{"formula": "Hg4SeSTe2", "sg": "I-4", "xc": "DFT-r2SCAN", "density [g/cm³]": 7.699, "mean distance to the nearest neighbour [Å]": 2.667, "lattice constant a [Å]": 6.319, "lattice constant c [Å]": 12.62, "mean distance from the Hg site to its 4 nearest neighbours [Å]": 2.739}
{"formula": "VFe3", "sg": "Pm-3m, cubic", "xc": "DFT-r2SCAN", "remark": "doubtful", "density [g/cm³]": 7.566, "mean distance to the nearest neighbour [Å]": 2.569, "lattice constant a [Å]": 3.633, "mean distance from the Fe site to its 12 nearest neighbours [Å]": 2.569}
{"formula": "UPt4Ag", "sg": "F-43m, cubic", "xc": "DFT-PBEsol", "density [g/cm³]": 18.22, "mean distance to the nearest neighbour [Å]": 2.772, "lattice constant a [Å]": 7.432, "mean distance from the Ag site to its 16 nearest neighbours [Å]": 3.115}
{"formula": "EuAg4Sn", "sg": "F-43m, cubic", "xc": "DFT-PBEsol", "density [g/cm³]": 9.623, "mean distance to the nearest neighbour [Å]": 2.937, "lattice constant a [Å]": 7.855, "mean distance from the Eu site to its 16 nearest neighbours [Å]": 3.293}
{"formula": "Pt5Ni3", "sg": "I-4m2, tetragonal", "xc": "DFT-PBEsol", "density [g/cm³]": 17.77, "mean distance to the nearest neighbour [Å]": 2.639, "lattice constant a [Å]": 3.765, "lattice constant c [Å]": 15.18, "mean distance from the Pt site to its 12 nearest neighbours [Å]": 2.675}
{"formula": "InAl3BSb5", "sg": "R3m, rhombohedral", "xc": "DFT-r2SCAN", "density [g/cm³]": 4.762, "mean distance to the nearest neighbour [Å]": 2.582, "lattice constant a [Å]": 4.301, "lattice constant c [Å]": 53.23, "mean distance from the Sb site to its first shell of neighbours [Å]": 2.646}
{"formula": "Cd3Mg3S2Te4", "sg": "Pm", "xc": "DFT-r2SCAN", "density [g/cm³]": 4.438, "mean distance to the nearest neighbour [Å]": 2.645, "lattice constant a [Å]": 7.640, "lattice constant b [Å]": 4.430, "lattice constant c [Å]": 10.89, "β of the conventional cell [°]": 90.09}
{"formula": "CdSnO3", "sg": "R3c", "case": "R3 order with 100% unlike pairs", "xc": "DFT-r2SCAN", "density [g/cm³]": 7.481, "mean distance to the nearest neighbour [Å]": 2.081, "measured": "CdSnO3 (perovskite type, Pnma): density 7.615 g/cm³ (X-ray cell volume)"}
{"formula": "Cu5Au2Al", "sg": "I4/mmm, tetragonal", "xc": "DFT-r2SCAN", "density [g/cm³]": 11.50, "mean distance to the nearest neighbour [Å]": 2.551, "lattice constant a [Å]": 4.306, "lattice constant c [Å]": 11.50, "mean distance from the Au site to its 12 nearest neighbours [Å]": 2.766}
{"formula": "Ta5Pd", "sg": "C2/m, monoclinic", "xc": "DFT-r2SCAN", "density [g/cm³]": 16.00, "mean distance to the nearest neighbour [Å]": 2.817, "lattice constant a [Å]": 10.34, "lattice constant b [Å]": 3.350, "lattice constant c [Å]": 6.397, "β of the conventional cell [°]": 108.7}
{"formula": "LiLuRhSb", "sg": "F-43m, cubic", "xc": "DFT-r2SCAN", "density [g/cm³]": 9.693, "mean distance to the nearest neighbour [Å]": 2.828, "lattice constant a [Å]": 6.531, "mean distance from the Lu site to its 8 nearest neighbours [Å]": 2.828}
{"formula": "TaTiRu10", "sg": "Pmmm, orthorhombic", "xc": "DFT-r2SCAN", "density [g/cm³]": 12.10, "mean distance to the nearest neighbour [Å]": 2.631, "lattice constant a [Å]": 3.794, "lattice constant b [Å]": 3.814, "lattice constant c [Å]": 11.76, "mean distance from the Ru site to its 12 nearest neighbours [Å]": 2.710}
{"formula": "Y2Pd6Al", "sg": "C2/m, monoclinic", "xc": "DFT-r2SCAN", "density [g/cm³]": 8.714, "mean distance to the nearest neighbour [Å]": 2.561, "lattice constant a [Å]": 9.729, "lattice constant b [Å]": 5.651, "lattice constant c [Å]": 6.033, "β of the conventional cell [°]": 104.3}
{"formula": "SrGe4Se4S", "sg": "Immm, orthorhombic", "xc": "DFT-HSE06", "density [g/cm³]": 5.130, "mean distance to the nearest neighbour [Å]": 2.792, "lattice constant a [Å]": 4.039, "lattice constant b [Å]": 5.708, "lattice constant c [Å]": 20.39, "mean distance from the Ge site to its 6 nearest neighbours [Å]": 2.840}
{"formula": "Hf3PdCoNiAl3", "sg": "P-6", "xc": "DFT-r2SCAN", "density [g/cm³]": 9.769, "mean distance to the nearest neighbour [Å]": 2.534, "lattice constant a [Å]": 7.037, "lattice constant c [Å]": 3.331, "mean distance from the Ni site to its 6 nearest neighbours [Å]": 2.420}
{"formula": "Mn3Sn", "sg": "Pm-3n", "xc": "DFT-r2SCAN", "remark": "not the ground state", "density [g/cm³]": 6.985, "mean distance to the nearest neighbour [Å]": 2.639, "lattice constant a [Å]": 5.127, "shortest distance from Sn to another atom [Å]": 2.866}